At the PBEsol level, a 3-atom Re cluster on Si(100)-(2×1), with one H on each dimer atom (lowest form found, including any reaction with the surface) (remark: the same calculation in r2SCAN+rVV10 missed its lab check; an atom lies within the surface; may include a change of the surface itself; it reacts with the surface, and a lower structure may well be missing) shows an energy gain per atom on clustering of isolated adatoms (positive if clustering is favourable) of 0.59 eV.